First-principles data

Task: estimate the PBEsol+DMFT result for hexagonal SrCo3Ga2 [No. 191].
Answer: maximum PM-phase persistent d-shell moment 0.641 μ_B, maximum equal-time d-shell moment 1.484 μ_B and mass enhancement factor 2.374

Task: estimate the PBEsol+DMFT result for tetragonal ScIr2NiB [No. 123].
Answer: maximum PM-phase persistent d-shell moment 0.078 μ_B, maximum equal-time d-shell moment 1.004 μ_B and mass enhancement factor 1.219